DFT results

## TaWRu2 (Pmmm), at 10 GPa
AM05 results
electronic density of states near the Fermi level (within about 0.2 eV): 1.009 states/eV per atom
⟨v<sub>F</sub>⟩: 4.419 10⁵ m/s

## simple cubic Ge (Pm-3m)
GGA-PBEsol results
electronic density of states near the Fermi level (within about 0.2 eV): 0.460 states/eV per atom
⟨v<sub>F</sub>⟩: 14.43 10⁵ m/s
Hill-averaged shear modulus G<sub>H</sub>: 25.52 GPa
isotropic Young's modulus in the Voigt–Reuss–Hill (VRH) scheme: 69.09 GPa
single-crystal elastic constant C11: 169.3 GPa
single-crystal elastic constant C12: 33.35 GPa
measured: Ge (Fd-3m): shear modulus = 54.5 GPa (isotropic aggregate from single-crystal elastic constants), Young's modulus = 133 GPa (single crystal, 298 K, whisker, along its axis)

## AgMo3 (P4/mmm)
PW91 results
electronic density of states near the Fermi level (within about 0.2 eV): 0.929 states/eV per atom

## DyAl2 (Fd-3m)
GGA-PBEsol results
remark: doubtful
electronic density of states near the Fermi level (within about 0.2 eV): 2.218 states/eV per atom
spin polarisation near the Fermi level: -69.92 %

## Ag<sub>2</sub>InSn (No. 123), under biaxial strain of +3% in the (001) plane
GGA-PBEsol results
electronic density of states near the Fermi level (within about 0.2 eV): 0.377 states/eV per atom
mean in-plane stress σ<sub>∥</sub> (positive = tensile): 1.289 GPa

## face-centered cubic platinum
revTPSS results
electronic density of states near the Fermi level (within about 0.2 eV): 1.751 states/eV per atom
⟨v<sub>F</sub>⟩: 4.366 10⁵ m/s
Hill-averaged shear modulus G<sub>H</sub>: 63.33 GPa
isotropic Young's modulus in the Voigt–Reuss–Hill (VRH) scheme: 177.2 GPa
single-crystal elastic constant C11: 356.6 GPa
single-crystal elastic constant C12: 258.9 GPa
measured: shear modulus = 62 GPa, Young's modulus = 168 GPa (isotropic), C11 = 346.7 GPa (single crystal, 300 K), C12 = 250.7 GPa (fcc, 298 K)

## ordered AlP<sub>0.5</sub>Sb<sub>0.5</sub> (No. 123)
WC results
electronic density of states near the Fermi level (within about 0.2 eV): 0.480 states/eV per atom
⟨v<sub>F</sub>⟩: 6.114 10⁵ m/s

## orthorhombic nickel germanide, under biaxial strain of -2.4% in the (001) plane
GGA-PBE results
electronic density of states near the Fermi level (within about 0.2 eV): 0.376 states/eV per atom
E<sub>strained</sub> − E<sub>unstrained</sub>: 10.16 meV per atom
mean in-plane stress σ<sub>∥</sub> (positive = tensile): -4.874 GPa

## TaMoS<sub>3</sub>Se (No. 156), under biaxial strain of +2% in the (0001) plane
DFT-LDA results
electronic density of states near the Fermi level (within about 0.2 eV): 0.434 states/eV per atom

## antiperovskite Gd<sub>3</sub>AlC, under biaxial strain of +1% in the (001) plane
GGA-PBE results
electronic density of states near the Fermi level (within about 0.2 eV): 0.468 states/eV per atom
spin polarisation near the Fermi level: -16.58 %
maximum atom-resolved spin moment: 6.822 μ_B
E<sub>strained</sub> − E<sub>unstrained</sub>: 2.161 meV per atom
mean in-plane stress σ<sub>∥</sub> (positive = tensile): 1.538 GPa

## MoIrCoNi (Pmmm), on the lattice of NbIrCoNi
GGA-PBE results
electronic density of states near the Fermi level (within about 0.2 eV): 1.218 states/eV per atom
⟨v<sub>F</sub>⟩: 2.251 10⁵ m/s
spin polarisation near the Fermi level: -9.49 %
maximum atom-resolved spin moment: 0.416 μ_B

## GeSiCSn (Pmm2)
r²SCAN results
electronic density of states near the Fermi level (within about 0.2 eV): 0.289 states/eV per atom
⟨v<sub>F</sub>⟩: 8.179 10⁵ m/s

## fluorite-type cobalt disilicide (No. 225), [001]–[110] shear strain: +4.5%
GGA-PBE results
electronic density of states near the Fermi level (within about 0.2 eV): 0.358 states/eV per atom
⟨v<sub>F</sub>⟩: 7.110 10⁵ m/s
E<sub>strained</sub> − E<sub>unstrained</sub>: 7.511 meV per atom
shear stress: 3.994 GPa

## B2 NbRu
GGA-PBEsol results
electronic density of states near the Fermi level (within about 0.2 eV): 1.605 states/eV per atom
⟨v<sub>F</sub>⟩: 3.169 10⁵ m/s

## Pt<sub>2</sub>Ge (No. 194), at p = 4.5 GPa
GGA-PBEsol results
electronic density of states near the Fermi level (within about 0.2 eV): 0.577 states/eV per atom

## WRu (No. 123)
GGA-PBE results
electronic density of states near the Fermi level (within about 0.2 eV): 0.990 states/eV per atom
⟨v<sub>F</sub>⟩: 5.965 10⁵ m/s

## TiSeS (P-3m1), +1.6% uniaxial strain along [11-20], other dimensions held
PBE+D3(BJ) results
electronic density of states near the Fermi level (within about 0.2 eV): 0.270 states/eV per atom
E<sub>strained</sub> − E<sub>unstrained</sub>: 1.856 meV per atom
uniaxial stress (tension positive): 2.071 GPa

## Al<sub>2</sub>RuFeO<sub>6</sub> (No. 146)
r²SCAN results
remark: doubtful: the average over energy may be far from the value at the Fermi level itself, and can even change the other way
electronic density of states near the Fermi level (within about 0.2 eV): 0.572 states/eV per atom
spin polarisation near the Fermi level: 55.46 %

## ordered Hf<sub>0.25</sub>Zr<sub>0.75</sub>C (No. 12)
revPBE results
electronic density of states near the Fermi level (within about 0.2 eV): 0.146 states/eV per atom

## TaHf<sub>3</sub>C<sub>3</sub>Sn (No. 156), at p = 6 GPa
LAK results
electronic density of states near the Fermi level (within about 0.2 eV): 0.391 states/eV per atom

## Ca<sub>2</sub>Pd<sub>2</sub>Ge (No. 43), under biaxial strain of +0.5% in the (100) plane
GGA-PBEsol results
electronic density of states near the Fermi level (within about 0.2 eV): 0.335 states/eV per atom
E<sub>strained</sub> − E<sub>unstrained</sub>: 0.251 meV per atom
mean in-plane stress σ<sub>∥</sub> (positive = tensile): 0.442 GPa

## Ba<sub>2</sub>N (dibarium nitride) (No. 166), at p = 1 GPa
revPBE results
electronic density of states near the Fermi level (within about 0.2 eV): 0.624 states/eV per atom
⟨v<sub>F</sub>⟩: 2.788 10⁵ m/s

## Cu (Fm-3m), at 12 GPa
DFT-LDA results
electronic density of states near the Fermi level (within about 0.2 eV): 0.277 states/eV per atom
⟨v<sub>F</sub>⟩: 11.36 10⁵ m/s
direction-averaged Drude plasma frequency: 9.549 eV
product of resistivity and electron mean free path, averaged over directions: 6.164 10⁻¹⁶ Ω m²
measured: Cu (Fm-3m) at ambient pressure: plasma energy = 8.88 eV (Drude fit to measured dielectric function)

## NbMo<sub>3</sub>C<sub>2</sub>N<sub>2</sub> (No. 156), under biaxial strain of +2.4% in the (0001) plane
GGA-PBEsol results
electronic density of states near the Fermi level (within about 0.2 eV): 0.294 states/eV per atom

## AgGaO<sub>2</sub> (silver gallium oxide) (No. 123)
rev-vdW-DF2 results
electronic density of states near the Fermi level (within about 0.2 eV): 0.480 states/eV per atom
⟨v<sub>F</sub>⟩: 1.582 10⁵ m/s

## HfTaO4 (P-4m2)
r2SCAN+rVV10 results
electronic density of states near the Fermi level (within about 0.2 eV): 0.693 states/eV per atom

## Be<sub>5</sub>Hf (No. 191)
GGA-PBEsol results
electronic density of states near the Fermi level (within about 0.2 eV): 0.228 states/eV per atom
direction-averaged Drude plasma frequency: 3.692 eV
intraband plasma frequency ω<sub>p</sub> (E ∥ ab): 3.693 eV
c-axis Drude plasma frequency: 3.692 eV
product of resistivity and electron mean free path, averaged over directions: 18.24 10⁻¹⁶ Ω m²
in-plane ρλ product: 17.23 10⁻¹⁶ Ω m²

## TiNbSi<sub>4</sub> (No. 38)
GGA-PBE results
electronic density of states near the Fermi level (within about 0.2 eV): 0.412 states/eV per atom

## Nb (niobium) (No. 229), +1.5% biaxial (001) strain at constant perpendicular cell length
WC results
electronic density of states near the Fermi level (within about 0.2 eV): 1.526 states/eV per atom
⟨v<sub>F</sub>⟩: 5.541 10⁵ m/s

## CoNi<sub>3</sub>SiGe<sub>3</sub> (No. 6)
r²SCAN results
electronic density of states near the Fermi level (within about 0.2 eV): 0.304 states/eV per atom

## Mg<sub>5</sub>In (No. 189)
DFT-LDA results
remark: doubtful
electronic density of states near the Fermi level (within about 0.2 eV): 0.415 states/eV per atom

## BaPbV<sub>2</sub>Se<sub>6</sub> (No. 187), at p = 4 GPa
GGA-PBEsol results
electronic density of states near the Fermi level (within about 0.2 eV): 0.816 states/eV per atom
spin polarisation near the Fermi level: 73.20 %
maximum atom-resolved spin moment: 0.843 μ_B